Calculated properties

Crystal; System; Theory; Remark; Result
clean (110) surface of In₀.₅Ga₀.₅As; "surface As atom (bonded to H, 2 Ga and In; 0.6 Å below the adsorbate-free surface's top heavy atom) beside reacted HCl (split into Cl (on In) and H (on As)), adsorbed at an areal density of 0.69/nm²"; r²SCAN ΔSCF on r²SCAN+rVV10 geometries; "its lab check passed, but had no case like this; the alloy is an ordered stand-in; other products may be lower"; "As 3d5/2 BE shift from the substrate signal 0.75 eV; As 3d5/2 BE shift from the substrate line (initial-state part only) 0.42 eV; As 3d5/2 core-level shift from the substrate line (final-state part only) 0.33 eV"
bare GaAs(110); "surface As atom (bonded to 3 Ga, and to Hf of the adsorbate; 0.1 Å below the adsorbate-free surface's top heavy atom) beside intact adsorbed Hf(NMe2)4, coverage 0.74 per nm²"; HSE06 ΔSCF on r²SCAN+rVV10 geometries; its lab check passed, but had no case like this; As 3d5/2 BE shift from the substrate signal -0.35 eV